Calculated properties

crystal, symmetry, case, functional, remark, isotropic ¹¹B hyperfine coupling constant [MHz], ¹¹B anisotropic hyperfine constant b (A∥ = a + 2b) [MHz]
h-BN, P63/mmc, "N on B's site next to a vacancy of B, at the measured lattice, charge 0, spin 1/2, about Cs symmetry, nucleus: B with 3 N at 1.39 to 1.49 Å, 1.39 Å from the atom with the most spin", r2SCAN on HSE06 geometries, in a test radical the isotropic part was over 25% off the all-electron value, 5.83, 5.93